Simulation summary

compound	space group	system	theory	remark	result
hexagonal CdS	No. 186	1/3[-12-10](10-10) slip, slip between atomic layers separated by 2.40 Å	PBEsol on r2SCAN geometries	not checked against measurements	unstable stacking-fault energy, also relaxed sideways 548 mJ/m²
Ta(111)/wz-AlN(0001)/Ta(111) heterostructure under short-circuit conditions	-	single-domain slab with 8 cation planes, bcc tantalum strained to fit it, atomically abrupt interfaces	PBEsol on r2SCAN+rVV10 geometries	the same calculation in r2SCAN+rVV10 missed its lab check; an electrode reconstructed; includes any change in the interface's bonding	electron barrier change ΔΦ_n upon polarization switching (away from the electrode minus toward it) -0.06 eV
hydrated C5H7O2⁻ ion in solution	-	singlet; ligand, in any protonation state: acetylacetonate	B3LYP-D4/C-PCM with no outer waters	-	zero-point energy 285.4 kJ mol⁻¹
WO2Cl2 + CH4 → W(CH3O)(OH)Cl2 (addition, gas phase)	-	-	ωB97X-D3(BJ)	-	q_Hirshfeld(W) in the product 0.61 e; q_Hirshfeld(C) in the product -0.02 e
amorphous In-Ga-Zn-O (In:Ga:Zn = 1:1:2)	-	O atom (bonded to 3 In at 2.07 to 2.13 Å), quenched, defect-free, sample ID 2	LAK on r2SCAN geometries	such values missed their lab check; a learned potential made the glass	¹⁷O NMR quadrupolar coupling parameter C_Q 2.39 MHz
clean Si(001)-2×1	-	gain peak (mostly the As-H stretch of AsH2 bonded to Ge; the higher in wavenumber of 2 such) in the infrared difference spectrum (after less before, reacting groups only, field normal to the surface, 20 cm-1 line width) of the step AsH3(g) → AsH2* + H* (at neighbouring atoms of two dimers in one row (bare Ge and bare Ge)), 2.4 nm² cell	r2SCAN+rVV10	not checked against measurements; this method's intensities are noisy on Si and Ge, and weak ones by twofold or more; the product may have lower forms	infrared intensity per cell of a single line as high as the gain peak 4.4 km/mol
RuCp(CO)2Me/purge/H2O/purge sequence for thermal Ru ALD on Ru(0001)	-	doses: 10 Pa for 2 s then 100 Pa for 10 s, with 5 s purges	a mean-field microkinetic model on RPBE//rev-vdW-DF2 (worse than guessing on published processes)	this model missed its lab check; the model has no sink for the precursor's carbon, so any that stays limits growth; self-limited growth	net areal density of Ru atoms added per cycle at 400 °C 0.93 atoms/nm²
CH3I* → CH3* + I* on Al/Co-terminated CoAl(110)	-	-	harmonic transition-state theory on optB88-vdW//rev-vdW-DF2	the same calculation in rev-vdW-DF2 missed its lab check on barriers; the program warned about an electronic state	log10 k_f(200 °C) in s⁻¹ 8.8; log10 k_f(300 °C) in s⁻¹ 9.6; log10 k_f(400 °C) in s⁻¹ 10.1; common logarithm of the rate constant of the back reaction in s⁻¹ per site, at 300 °C and unit coverages -4.1; log10 of the reactive sticking coefficient at 300 °C 0.0
amorphous indium gallium zinc oxide (In:Ga:Zn = 3:1:2 in atomic ratio) with interstitial hydrogen	-	O bonded to In ×1, Ga ×2 and Zn ×1, mean of such sites	r2SCAN	a learned potential made the glass; not checked against measurements	E − ⟨E⟩ over O sites at q = +1 -0.02 eV
the gas-phase dissociation GeEtCl3⁻ → GeEtCl2 + Cl⁻	-	-	ωB97M-V//ωB97X-D3(BJ)	not checked against measurements	reaction energy for dissociation at 0 K 1.68 eV
gas-phase dissociative electron attachment e⁻ + Mg(NMe2)(OH) → Mg(OH)⁻ + NMe2	-	-	CCSD(T)//ωB97X-D3(BJ)	not checked against measurements	thermodynamic threshold (T = 0 K) 1.78 eV
gas-phase dissociative ionization e⁻ + BH(NMe2) → B(NMe2)⁺ + H + 2 e⁻	-	-	PBE0-D3(BJ)//ωB97X-D3(BJ)	not checked against measurements	thermodynamic threshold (T = 0 K) 11.30 eV
SiMe3(NEt2) adsorbed on bare α-MoO3(010)	-	molecular adsorption, coverage 0.77 nm⁻²	r2SCAN+rVV10	not checked against measurements; the gap nearly closes, so it's sensitive to the cell and method; at best metastable, as a reacted form is lower in r2SCAN+rVV10	E_ad (negative values indicate attraction to the surface) -0.94 eV
a stack of MoSe2, WSe2 and WSe2 (bottom to top) in AbA BcB AbA stacking	-	sites lettered from the bottom, anions in capitals, strained to a common lattice	rev-vdW-DF2 with spin-orbit coupling	not checked against measurements	share of the CBM partial charge density in layer 2 from the bottom 32 %; share of the CBM partial charge density in layer 3 from the bottom 15 %
otherwise clean Si0.5Ge0.5(001)-(2×1) coherently strained to Si (−2.0% strain)	-	reaction H* + H* → H2(g) (recombinative desorption) at the two atoms of one dimer (Si-H and Si-H), periodic surface cell, 2.36 nm²	transition-state theory on HSE06-D3(BJ)//r2SCAN+rVV10	r2SCAN+rVV10 missed its lab check on barriers; one random arrangement of the alloy	log10 of the rate coefficient for crossing the barrier, in s⁻¹, at 400 °C -4.1; log10 of the rate coefficient for crossing the barrier, in s⁻¹, at 600 °C -0.1; log10 of the rate coefficient for crossing the barrier, in s⁻¹, at 800 °C 2.5; log10 of the rate coefficient for crossing the barrier, in s⁻¹, at 1000 °C 4.2
the reaction AlF2* → AlF* + F* on Rh(211)	-	-	rev-vdW-DF2	-	aluminum-fluorine distance in the activated complex (bond being broken) 2.52 angstrom; TS imaginary mode frequency with a frozen slab (absolute value) 187 1/cm; Bader charge on the adsorbate in the transition state (net) 0.54 e; ΔE_ZPE‡ for the forward reaction -0.02 eV
wurtzite AlN with Zn on 12.5% of the cation sites and Ge on 12.5% of the cation sites	-	stress-free, one quasi-random Al36Zn6Ge6N48 cell, single domain	r2SCAN	the same calculation in r2SCAN+rVV10 missed its lab check	piezoelectric coefficient d33 4.1 pm/V; piezoelectric coefficient d31 -1.8 pm/V; piezoelectric coefficient d15 -2.9 pm/V; clamped-film piezoelectric coefficient d33,f along c 3.10 pm/V
rutile TiO2	-	(110) film at +2% biaxial strain, space group Ima2, the ideal rutile cell's axes a ≤ b, single domain at 0 K and fixed strain	LDA	the same calculation in r2SCAN+rVV10 missed its lab check; functionals disagree on how polar it is; the cell is polar, so this may be a frozen ferroelectric's response; undoped rutile TiO2 comes out much too soft	average static permittivity ⟨ε_s⟩ 880; out-of-plane ε(0) 114; total (electronic + ionic) dielectric constant along a 143; static κ along the b axis 143; static permittivity ε_c 2340
non-crystalline HfO2 carrying 6.7 OH per nm² of surface	-	N atom (bonded to 2 H and N; accepting an H bond from O, donating an H bond to O) of intact adsorbed N2H4, adsorption density 0.84 nm⁻²	PBEsol ΔSCF on r2SCAN+rVV10 geometries	not checked against measurements; one small patch, and a learned potential made the glass	N 1s core-electron binding energy shift (ΔCEBE) relative to N bound to 2 H and N in an isolated N2H4 molecule -0.63 eV
gaseous ZnCl(NSi2H6)⁺	-	doublet, cation of: chloro(disilylamido)zinc	ωB97X-D3(BJ)	-	r(Zn-Cl) 2.049 angstrom; r(Zn-N) 1.901 angstrom; angle between the Zn–Cl and Zn–N bonds 180 deg
melt-quenched amorphous InGaZnO4 (quench rate 3 K/ps)	-	Zn atom (bonded to 4 O; 3.65 Å from the defect) at an O vacancy holding one H (charge +1; as H on metal; the missing O was bonded to 2 Ga and 1 Zn; nearest metals Ga at 1.7 Å, Zn at 1.8 Å, Ga at 2.1 Å, Zn at 3.6 Å and In at 3.6 Å)	r2SCAN	not checked against measurements; a learned potential made the glass; includes a lasting rearrangement of the glass; without the cell's charged background, about 0.2 eV higher per unit of positive charge; with the core hole its sign may differ	Zn 1s XPS binding energy shift (initial-state approximation) referenced to the mean of all Zn sites in the defect-free film 0.14 eV; change in the atom's initial-state Zn 1s binding energy on introducing the defect 0.15 eV
CH3CCH2(ads) → CH2CCH2(ads) + H(ads) on Al-terminated RuAl(100)	-	-	rev-vdW-DF2	not checked against measurements	reaction energy at infinite separation of the adsorbed species 0.11 eV
trigonal LiNbO3	-	W substitutional on Li	r2SCAN with HSE06 band edges	spin-orbit coupling matters here, and is left out; less sure for a partly filled d or f shell; an unsure finite-size correction; the host's gap is unsure	transition level (+5/+4) above E_v 3.35 eV; transition level (+5/+4) below E_c 1.68 eV
GaP	-	Mg substitutional on Ga, q = -1, defect density 1×10²⁰ cm⁻³, without phonon-carrier scattering	r2SCAN + T-matrix and Boltzmann transport	this method missed its lab check on dopants that give free carriers	κ_lat at room temperature with the defects modeled as pure mass disorder 76.9 W/m-K
TiI2 on the Si/Ti-terminated C54 TiSi2(131) surface (a < b < c setting)	-	-	rev-vdW-DF2	this method missed its lab check	E_f [reference phases: Ti(s), HI(g), H2(g)] -5.22 eV
surface reaction cyclo[CH(SiH3)CHCHCHCH](ads) → Cp(ads) + SiH3(ads) on Si-terminated MnP-type RhSi(011) (b < a < c setting)	-	-	rev-vdW-DF2	this method missed its lab check; it probably has a faster way to split; only an estimate, as no saddle converged	transition-state energy referenced to the vapour-phase reactant -1.46 eV
cubic Cu	No. 225	Co in solid solution	RPBE on r2SCAN geometries	the same calculation in r2SCAN missed its lab check on differences between solutes	equilibrium activation energy for diffusion by the vacancy mechanism, relative to its most stable site 1.75 eV
wurtzite AlN with Sc on 25% of the cation sites	-	(0001) film at -1% biaxial strain, one quasi-random Al36Sc12N48 cell, uniform polarization reversal through the layered hexagonal structure	r2SCAN+rVV10	this method missed its lab check; real films switch at far lower fields	forward intrinsic coercive field (maximum-slope estimate from the switching path) 31.5 MV/cm; E_c (intrinsic, max. path slope, backward) 30.9 MV/cm
cleavage of the Sc–O bond by HCl in water for the Sc(OH)F(H2O)-OSc(OH)2(H2O) cluster model of Sc2O3	-	alternative to the lowest reaction path found, bond from metal to entering group formed first, 3 extra explicit waters, c(etchant) = 1 mol/L, etchant fragments already together	PBE0-D3(BJ)/SMD//B3LYP-D4	this method missed its lab check; the vibrations don't confirm a saddle; the metal has fewer neighbors than in many solids, so may react far more easily than its film; the metal may hold too few waters; ωB97M-V's barriers on metals are below measured ones; forms with a further bridge, which can be much lower, were left out	maximum Gibbs energy rise from the reactants or any minimum to a later transition state at 25 °C 55.8 kJ mol⁻¹
a-Al2O3 with 7.2 F/nm²	-	reaction Al* + 3 F* + 2 SiBr4(g) → Al vacancy + AlFBr2(g) + 2 SiFBr3(g) at a top Al atom (originally bonded to 2 O and 2 F), 1.11 nm^2 surface supercell	rev-vdW-DF2//r2SCAN+rVV10	r2SCAN+rVV10 missed its lab check on which materials etch; one patch of a glass that a learned potential made; the surface is metastable, as it has a lower form	net reaction energy per atom removed 2.29 eV
non-crystalline SiO2 with 4.1 surface OH groups per square nanometer	-	reaction O-[C3H9Si]* + HfCp2Me2 → O-Hf(C5H5)2Me* + [C3H9Si]Me (HfCp2Me2 = bis(cyclopentadienyl)dimethylhafnium) at a full inhibitor layer of (dimethylamino)trimethylsilane (bound by SiMe3(NMe2) + H* → SiC3H9* + C2H7N; 2.8 per nm²), simulation cell cross-section 1.45 nm²	optB88-vdW//r2SCAN+rVV10	not checked against measurements; a higher saddle may lie on the way; from a constrained structure, not a true saddle; one patch of a glass that a learned potential made; the slab has a lower form	E_TS − E(separated reactants) 2.21 eV; activation energy from the adsorbed state 3.00 eV
amorphous In-Ga-Zn-O (In:Ga:Zn = 2:1:1)	-	O atom (bonded to 1 In, 1 Ga and 1 Zn; 3.79 Å from the defect) at interstitial H (charge -1; as H on metal; nearest metals Ga at 1.8 Å, In at 2.0 Å, Zn at 2.5 Å, In at 3.1 Å and Ga at 3.2 Å)	r2SCAN	such values missed their lab check; a learned potential made the glass; usually not the lowest form at this charge	¹⁷O NMR quadrupolar coupling parameter C_Q 4.86 MHz; asymmetry parameter of the nuclear quadrupole interaction 0.44